According to rev-vdW-DF2, rhombohedral Ge2ScBiSb2Te8 (R3m, #160) (remark: doubtful: the cell and its end members may not have kept one structure) has an energy of mixing ΔE_mix (reference states: GeBiSbTe4 and GeScSbTe4, both in space group R3m) of 5.747 meV atom⁻¹.